First-principles data

r²SCAN+rVV10 run on CrIS [P21/m, #11] finished: formation energy = -0.81 eV/atom
r2SCAN run on Cu2SrTe2 [P-3m1, #164] finished: magnetic moment = 0.00 Bohr magnetons per atom
PET-MAD, by classical dynamics at 300 K run on O11SrTa4 [Cmmm, #65], temperature: 1200 finished: linear thermal expansion coefficient at 300 K from molecular dynamics with a universal interatomic potential = 3.5 ×10⁻⁶ K⁻¹
r2SCAN run on Sr2CaNbN3 [P21/m] finished: crystallographic density D_x = 4.32 g/cm^3, energy relative to competing phases = 54 meV per atom, E_coh per atom = 4.88 eV/atom